Calculations on Sr_{In} in GaInZnO₄ (R3m, #160) (ordered model, q = -1) with PBEsol (remark: its small supercell probably lowers the symmetry) yield a distance from Sr to O (the 6 nearest O) of 2.41 Å and a stretching force constant between Sr and O (the 6 nearest O) of 3.5 eV/Å².